[RPBE//rev-vdW-DF2] reaction Ru(tmm)(CO)3* → Ru(CO)3* + tmm* on Al/Ru-terminated RuAl(110), tmm: trimethylenemethane (remark: a pose with a barely broken bond is lower; DFT didn't follow the whole path): E_a from the adsorbed reactant = 0.34 eV
[r2SCAN+rVV10 + harmonic transition-state theory on rescaled r2SCAN geometries and vibrations] TiSi₂ (Fddd), diffusion of interstitial argon, along [001], the direction of fastest diffusion (a ≤ b ≤ c), at the energy minimum Ar displaces one Si atom and sits on its lattice site (remark: not checked against measurements; the small cell strains the interstitial, raising its energy; the small cell strains the saddle, raising its energy; one saddle of the network is mostly a move of host atoms, with an assumed prefactor; an unconverged hop may be higher; a lower path may have been missed; most of the impurity would be trapped at vacancies, so a measured diffusivity would be lower): common logarithm of the diffusion constant in m² s⁻¹ at 100 °C = -21.1, common logarithm of the diffusion constant in m² s⁻¹ at 400 °C = -14.9, common logarithm of the diffusion constant in m² s⁻¹ at 800 °C = -12.1, apparent activation energy of the diffusion coefficient at 400 °C = 1.01 eV, log₁₀[D₀/(m² s⁻¹)] at 400 °C = -7.3
[RPBE//r2SCAN+rVV10] hydroxylated HfO₂ (monoclinic) (-111), 2.3 terminal + 2.3 bridging OH/nm^2, reaction O-H* + Mn(EtCp)2 → O-Mn(EtCp)* + EtCpH (first ligand exchange), 1.31 nm² simulation cell (remark: not checked against measurements; a bond of the adsorbed molecule has already changed; the gas's spin state is unsure): precursor-state adsorption energy before reaction (negative = bound) = 0.89 eV
[HSE06 on r2SCAN geometries] amorphous InGaO_x (In/Ga = 2/1), O atom (bonded to 3 In; 3.63 Å from the defect) at interstitial H (charge -1; as a hydroxyl; nearest metals In at 2.5 Å, Ga at 2.6 Å, In at 2.6 Å, In at 2.7 Å and In at 3.3 Å) (remark: such values missed their lab check; a learned potential made the glass; metals trap two of the electrons, and in HSE06 such forms are almost never as stable as charge +1): ¹⁷O QCC (C_Q) = 5.83 MHz
[DFT-r2SCAN] amorphous GaZnO_x (Ga/Zn = 1/2), O atom (bonded to 4 Zn; 2.62 Å from the defect) at an O vacancy (charge +2; the missing O was bonded to 1 Ga and 3 Zn; nearest metals Ga at 2.1 Å, Zn at 2.3 Å, Zn at 2.4 Å, Zn at 2.5 Å and Zn at 3.2 Å) (remark: not checked against measurements; a learned potential made the glass; without the cell's charged background, about 0.2 eV higher per unit of positive charge; with the core hole its sign may differ): initial-state O 1s core-level shift (CLS) from the mean O binding energy in the defect-free film = 0.15 eV, defect-induced initial-state shift in the O 1s binding energy of the same atom = 0.85 eV
[rev-vdW-DF2] amorphous SiO₂ with 4.1 OH/nm², band of the antisymmetric Si-C stretch of CH3 bonded to Si (mixed with the skeletal bend at Si bonded to two C and two O; rock of CH3 bonded to Si; one mode per cell) at the reacting site after the step O-H* + SiMe3(OEt) → O-SiMe2(OEt)* + CH4, slab model with a cell area of 1.5 nm² (remark: such values missed their lab check in r2SCAN+rVV10; one small patch, and a learned potential made the glass; the product may have lower forms): harmonic vibrational frequency = 802 1/cm
[RPBE-D3(0) on r2SCAN+rVV10 geometries] one Si atom on free-standing single-layer 1H-MoS₂ with an opposite-face S divacancy of minimal separation (remark: barely checked against measurements): BE at the most stable site (vs. gas-phase atom, positive if bound) = 3.90 eV
[r2SCAN+rVV10] amorphous GeO2, one N2 molecule, at one cell's bottleneck, in a ring of 11 Ge and 11 O atoms, centred 1.72 Å from the nearest atom of the undisturbed glass, closest contact N to O 2.57 Å, at the transition state (remark: a learned potential made the glass; the top is approximate, as no saddle converged): highest harmonic normal-mode frequency of the gas species with the glass network fixed = 2470 1/cm, 2nd highest harmonic vibrational wavenumber of the guest in the rigid glass = 270 1/cm, 3rd highest harmonic frequency from the guest-only partial Hessian = 230 1/cm, harmonic vibrational frequency of the guest's 4th highest mode with the glass atoms frozen = 220 1/cm, harmonic vibrational frequency of the guest's 5th highest mode with the glass atoms frozen = 160 1/cm
[DFT-HSE06] AsGaIn≡As• defect near the interface of Al₂O₃ on As-ended In₀.₅Ga₀.₅As(001), 1.4 Å into the In0.5Ga0.5As from interface 2, the lower As-terminated (001) face of In0.5Ga0.5As against Al2O3, total charge 0, reaction: among the atoms of As• + H2S, a step that forms As-S (remark: one path at one site in one model; not checked against measurements): formation energy of the final state from the neutral dangling bond and gas-phase H₂S = -0.25 eV
[dielectric-dependent r2SCAN hybrid on r2SCAN geometries] ZnO (P6₃mc), Hg substituting for Zn at an undissociated basal screw dislocation, Burgers vector 1/3⟨11-20⟩, line along ⟨11-20⟩, core structure: shuffle set, in the middle of a six-membered ring, one defect per 12.9 Å of line (remark: the same calculation in r2SCAN missed its lab check in Si): E_b to the dislocation (q = 0, E_b > 0 attractive) = 0.69 eV
[r2SCAN+rVV10] galena (PbS) (Fm-3m), niobium substitutional on lead: Q_Bader(Nb), q = +3 = 2.03 e
[r2SCAN molecular dynamics] rearranged amorphous InGaZnO₄ with OH, then modified by adding 5.2 HCl per nm², recoil ejection of ZnCl from the surface, 4.243 eV recoil of ZnCl as a whole along the outward surface normal, 1 Zn-O and 2 Zn-Cl bonds to the surface, Zn 1.47 Å below the highest atom, 1.16 nm² cell, 0 K, single trajectory, departing fragment = kicked atoms plus any ligands still attached, minus any atoms that broke away (remark: a learned potential made the glass): spin moment integrated in the departing fragment's atomic spheres at 19.3 fs = 0.00 Bohr magnetons, spin moment integrated in the departing fragment's atomic spheres at 40.3 fs = 0.00 Bohr magnetons, spin moment integrated in the departing fragment's atomic spheres at 65.8 fs = 0.00 Bohr magnetons, spin moment integrated in the departing fragment's atomic spheres at 106.3 fs = 0.00 Bohr magnetons, spin moment integrated in the departing fragment's atomic spheres at 154.3 fs = 0.00 Bohr magnetons, spin moment integrated in the departing fragment's atomic spheres at 223.3 fs = 0.00 Bohr magnetons
[HSE06 ΔSCF on r2SCAN+rVV10 geometries] Ge(100)-2×1 surface saturated with H–Ge–Ge–OH dimers, all oriented the same way within a row, N atom (in C11H24HfN3; bonded to 2 C and Hf; accepting an H bond from O; one of 2 alike) of reacted HfCp(NMe2)3 (turned into C11H24HfN3 (with H from the slab, on O)), adsorbed at a surface density of 0.78 × 10¹⁴ per cm² (remark: not checked against measurements; other products may be lower): N 1s binding-energy shift relative to gas-phase HfCp(NMe2)3 (N bonded to 2 C and Hf), averaged over 3 atoms of this kind = -1.02 eV
[DFT-r2SCAN] amorphous multicomponent oxide with In, Ga and Zn cations in a mole ratio of 1:2:1, O atom (bonded to 1 In, 2 Ga and 1 Zn; 3.36 Å from the defect) at an O vacancy holding one H (charge -1; as H on metal; the missing O was bonded to 1 In and 2 Zn; nearest metals Zn at 1.7 Å, Zn at 1.9 Å, In at 2.3 Å, Ga at 3.3 Å and Ga at 3.7 Å) (remark: such values missed their lab check; a learned potential made the glass; metals trap two of the electrons, and in HSE06 such forms are almost never as stable as charge +1): ¹⁷O QCC (C_Q) = 2.27 MHz, electric field gradient asymmetry parameter = 0.42
[DFT-HSE06] β-Si₃N₄, germanium–vacancy defect pair (Ge_Si–V_N), charge-state-specific ground-state geometry (remark: the supercell may bias an open shell's anisotropy; its two charges lie on unlike sites or axes; not checked against measurements): (+1/0) charge transition level above the VBM at -1.5% hydrostatic volume change = 2.691 eV, (+1/0) charge transition level above the VBM at +1.5% hydrostatic volume change = 2.726 eV, defect level E(+1/0) − E_v, (001) biaxial strain of -2% = 2.394 eV, CTL (+1/0) from the valence band edge at -1% strain, [100] uniaxial loading, most favourable orientation = 2.676 eV, CTL (+1/0) from the valence band edge at +1% strain, [100] uniaxial loading, most favourable orientation = 2.704 eV
[TASK] Si vacancy near the interface of nitridated SiO₂ with the polar faces of 4H-SiC, 3.2 Å into the 4H-SiC from interface 1, the Si face, (0001), of 4H-SiC against nitrided SiO2, at a site bonded to 4 C (remark: one site in one model; a metastable level in HSE06; the defect moves or rebonds away from this site; its rebonding leaves an atom further out short of a bond; the same calculation in HSE06 missed its lab check): (+1/-1) charge transition level above the VBM of 4H-SiC = 1.34 eV
[PBEsol on HSE06 geometries] tetragonal rutile SnO₂, palladium substitutional on tin, charge +1, spin 1/2, about C2v symmetry, nucleus: Sn with 6 O at 2.06 to 2.09 Å, 4.87 Å from the atom with the most spin, mean of 4 alike: site spin magnetisation (Voronoi-cell integration) = 0.000 electrons
[r2SCAN-D4/SMD//B3LYP-D4] the aqueous cleavage of the Si-Si bond of SiH(OH)-Si on an edge of a ten-atom cage cut from silicon and capped with H, as on a (100) face (a cluster model of silicon) by water (helped by H3PO4), 3 further explicit waters, etchant at 1 mol/L, associative path (remark: this method missed its lab check; the change with temperature is unreliable): log10 of the Eyring rate constant per bond (s⁻¹) at 80 °C and 1 M etchant = -2.7, log10 of the Eyring rate constant per bond (s⁻¹) at 160 °C and 1 M etchant = -1.9
[DFT-r2SCAN] amorphous GaZnO_x (Ga/Zn = 1/5), O atom (bonded to 4 Zn; 2.73 Å from the defect) at an O vacancy with one H 2.6 Å away (charge -1; as H on metal; the missing O was bonded to 1 Ga and 2 Zn; the metals nearest to the vacant site are Zn at 1.4 Å, Zn at 1.5 Å, Zn at 1.8 Å, Ga at 2.5 Å and Zn at 2.9 Å) (remark: not checked against measurements; a learned potential made the glass; it may ionize in a larger cell; metals trap two of the electrons, and in HSE06 such forms are almost never as stable as charge +1; without the cell's charged background, about 0.2 eV higher per unit of positive charge; with the core hole its sign may differ): initial-state O 1s core-level shift (CLS) from the mean O binding energy in the defect-free film = -0.02 eV, defect-induced initial-state shift in the O 1s binding energy of the same atom = -0.19 eV
[HSE06-D3//r2SCAN+rVV10] W(NtBu)2(NMe2)2 adsorbed on Si0.5Ge0.5(100), with OH on each dimer's Si and H on its Ge, on alternate sides of the row, molecular adsorption, coverage 0.41 nm⁻² (remark: not checked against measurements; one random arrangement of the alloy): E_ads (negative for stable adsorption) = -1.05 eV
[ωB97X-D3(BJ)] the gas-phase protolysis ZrF4 + (CH3)2NNH2 → Zr(CH3N(CH3)NH)F3 + HF: ΔS_rxn at 298 K and 1 bar = -21.4 J/(mol K), zero-point energy difference (products minus reactants) = -9.0 kJ/mol
[r2SCAN ΔSCF on r2SCAN+rVV10 geometries] bare α-Al2O3(0001), I atom (bonded to Ti, and to Al of the surface; I-Ti 2.88 Å, I-surface Al 2.61 Å) of intact adsorbed TiI4, coverage 0.73 per nm² (remark: not checked against measurements; partly dissociated, with a bond stretched by over 18%; at best metastable, as a reacted form is lower): core-level I 3d5/2 binding-energy shift (relative to I bonded to Ti in gaseous titanium tetraiodide) = -1.04 eV, initial-state part of the I 3d5/2 shift (relative to I bonded to Ti in gaseous titanium tetraiodide) = -0.36 eV, final-state (screening) part of the I 3d5/2 shift (relative to I bonded to Ti in gaseous titanium tetraiodide) = -0.68 eV
[RPBE at r2SCAN's lattice] A-type La₂O₃, silicon–vacancy defect pair (Si_La–V_O), charge +2, at a 6-fold site of O, C1 but nearly Cs symmetry, local vibrational mode: the 2nd highest of 4, mainly a stretch of O-Si (remark: its lab check passed, but had no case like this): harmonic frequency = 821 1/cm
[DFT-r2SCAN] Ti₂AlC (P6₃/mmc), vacancy-assisted iridium migration, substituting for Al, as a complex with a vacant Al site (remark: not checked against measurements; activation energies built on it missed their lab check): E_m in the (001) plane = 0.96 eV, maximum saddle-point energy of the dopant-moving jumps, with the lowest dopant–vacancy pair as zero = 0.49 eV
[PBEsol on rescaled r2SCAN geometries] NbAs (I4₁md), isolated 0.69 nm thick (100) slab, slab of 4 atomic layers, ordered Cl adlayer (2.4 atoms/nm²) on the top surface, 300 K, transport along [010] (remark: not checked against measurements; a slightly lower magnetic state may exist): ballistic conductance per unit width for a Fermi level shift of -0.2 eV = 3.29 G₀/nm, ballistic conductance per unit width for a Fermi level shift of -0.1 eV = 3.04 G₀/nm, ballistic conductance per unit width for a Fermi level shift of +0.1 eV = 3.45 G₀/nm, ballistic conductance per unit width for a Fermi level shift of +0.2 eV = 2.75 G₀/nm
[DFT-r2SCAN] TaN (P-62m), sulfur interstitial, host N forced off its site and replaced there by S, exposed to 1 bar S₂ gas, compound formation suppressed (remark: not checked against measurements; the small cell strains the interstitial, raising its energy): log₁₀ solubility of S (S/host atomic ratio) at 100 °C = -57.6, log₁₀ solubility of S (S/host atomic ratio) at 400 °C = -34.2, log₁₀ solubility of S (S/host atomic ratio) at 800 °C = -23.2
[LAK + defect scattering theory] Ni₂Si (Pnma), oxygen–vacancy defect pair (Oᵢ–V_Ni), Ni vacancy at Wyckoff 4c, nearest Si neighbor at 2.32 Å (remark: not checked against measurements): orientationally averaged specific residual resistivity (dilute limit) = 27.9 μΩ cm per at.%
[r2SCAN molecular dynamics] bare TiN(100) + 22.4 O/nm², recoil ejection of O from the surface, outermost O atom with 2 O-Ti bonds to the surface, 9.905 eV recoil along the outward surface normal, 0.71 nm² cell, 0 K, single trajectory: peak magnitude of the restoring force acting on the O recoil = 6.57 eV/Å, O height change z − z_0 at the peak restoring force = 0.71 angstrom, emission angle with respect to the normal at the moment the oxygen escapes the surface = 4 deg, lateral kinetic energy of the O atom as it clears the surface = 0.00 eV, total kinetic energy of the slab atoms at the moment the O comes clear = 0.49 eV, maximum atomic displacement in the slab as the O atom clears the surface = 0.31 angstrom
[RPBE on r2SCAN geometries] Mo₃Al (Pm-3n), vacancy-assisted yttrium migration, Mo-substitutional, in a pair with V_Mo, rich limits at Δμ_i = 0 or zero vacancy formation energy, whichever is reached first, without other compounds (remark: the same calculation in r2SCAN missed its lab check; diffusion in real samples may be far faster): diffusion activation energy at the equilibrium vacancy concentration under Mo-rich conditions = 5.78 eV, diffusion activation energy at the equilibrium vacancy concentration under Al-rich conditions = 5.47 eV
[DFT-r2SCAN] amorphous GaZnO_x (Ga/Zn = 2/1), O atom (bonded to 3 Ga; 3.59 Å from the defect) at interstitial H (charge +1; as a hydroxyl; nearest metals Ga at 2.3 Å, Zn at 2.6 Å, Zn at 2.6 Å, Ga at 3.0 Å and Zn at 3.3 Å) (remark: such values missed their lab check; a learned potential made the glass): ¹⁷O QCC (C_Q) = 5.17 MHz, electric field gradient asymmetry parameter = 0.15
[B3LYP-D4/C-PCM with no outer waters] aqueous [Mg(C5H7O2)(OH)(H2O)3], octahedral, singlet, ligand bound by 2 carbonyl O; ligand, in any protonation state: acetylacetonate: r(Mg–O), ligand carbonyl = 2.049 angstrom, Mg–O(hydroxo) bond length = 1.972 angstrom, shortest Mg–OH2 bond length = 2.152 angstrom, maximum Mg–O(water) bond length = 2.171 angstrom
[HSE06 on r2SCAN geometries] amorphous multicomponent oxide with In, Ga and Zn cations in a mole ratio of 1:3:6, Zn atom (with a share of the trapped electrons; neighbours O at 1.98, 2.04 and 2.18 Å; nearest metal Ga at 2.61 Å; 1.67 Å from the defect) at an O vacancy (charge 0; the missing O was bonded to 1 Ga and 3 Zn; nearest metals Ga at 1.6 Å, Zn at 1.7 Å, Zn at 1.8 Å, Zn at 2.7 Å and Zn at 3.0 Å) (remark: such values missed their lab check; a learned potential made the glass): C_Q(⁶⁷Zn) = 18.3 MHz, electric field gradient asymmetry parameter = 0.68